Computed values

With PBE0-D3(BJ) on r2SCAN+rVV10 geometries, we obtain for the reaction Si-N + NH3 → Si-NH2 + H-N of one molecule with one Si-N bond in Si52N56H16 supercell representing Si-rich amorphous SiN:H with 13 at% H (bond selected as typical, Si–N distance 1.75 Å, first shell of 4 N for the attacked Si and 3 Si for the leaving N, Si–N–Si angles involving the bond 118°, 127°) (remark: the glass is a bond-switching model; the attacked bond doesn't fully break; a higher saddle may lie on the way) a calculated E_LUMO − E_HOMO at Γ for the TS cell of 4.04 eV.
Calculations on the reaction Si-C + H2O → Si-OH + H-C of one molecule with one Si-C bond in SiOCN (amorphous, 11 at% H, model formula Si40O40N18C10H14) (Si–C scission at a site chosen as representative, 1.86 Å bond, target Si bound to 2 O, 1 N and 1 C, leaving-group C to 2 H and 2 Si at 109°, 110° and 112° to the cleaved bond) with PBE0-D3(BJ) on r2SCAN+rVV10 geometries (remark: the glass is a bond-switching model) yield a calculated electronic gap of the cell at k = 0 before the gas molecule enters of 6.46 eV, a calculated cell bandgap at the Γ point with the molecule adjacent, prior to reaction of 6.50 eV, a calculated E_LUMO − E_HOMO at Γ for the TS cell of 6.32 eV and a calculated Γ-point band gap of the product supercell of 6.47 eV.